We ran SG4 on ZnSn4 (Ccce) (remark: doubtful: it includes the strain energy of another functional's geometry) and found that its formation energy is -0.03 eV/atom.

We ran HSE on AgTeI (C2/m) (remark: doubtful) and found that its mean electron effective mass is 0.24 m_e.

When Sb on the Ag site (Sb(Ag)) in Ba2AgO3 (Immm) (1 of 5 replaced) is calculated with MACE-MPA-0 (machine-learned potential), the substitution energy is -2.23 eV.

When CoNi2Ir (P4/mmm) is calculated with LDA, the density of states within about 0.4 eV of the Fermi level is 1.589 states/eV per atom, the spin polarisation near the Fermi level is -23.78 % and the largest spin moment on one atom is 1.549 μB.

When the Nb3AsP2(010) surface (Fdd2) (3.6 Å slab) is calculated with r²SCAN, the mean distance to the nearest neighbour is 2.463 Å, the distance between the film's outermost nuclei is 2.819 Å and the shortest distance between two atoms is 2.428 Å.

We ran r²SCAN on a neutral vacancy on the Ga sublattice (V(Ga)) (site 3 of 3) in Ga3BN3P (P3m1) (simulation box of 32 atoms) (remark: doubtful: the moment doesn't fit the electron count, so bands are partly filled on this k-mesh) and found that its net spin moment of the cell is 2 μB and its largest spin moment on one atom is 0.507 μB.

When the BaPtGa(100) surface (P4/nmm) (9.3 Å slab) is calculated with HSE, the density of states within about 0.2 eV of the Fermi level is 0.514 states/eV per atom.

We ran mBEEF on Sb on the Se site (Sb(Se)) in Ag2SeO3 (P2_1/c) (1 of 8 replaced) and found that its net spin moment of the cell is 1 μB and its largest spin moment on one atom is 0.386 μB.